Simulation summary

Within PBEsol, a (10$\bar{1}$0) slab of TiNbC$_{2}$ [R$\bar{3}$m, no. 166] (5.4 Å thick layer) is found to have a DOS near E$_{F}$ (about ±0.2 eV) of 0.632 states/eV per atom.
β1-Ni$_{3}$Si was studied in PBE (remark: doubtful), where its DOS near E$_{F}$ (about ±0.4 eV) equals 0.541 states/eV per atom.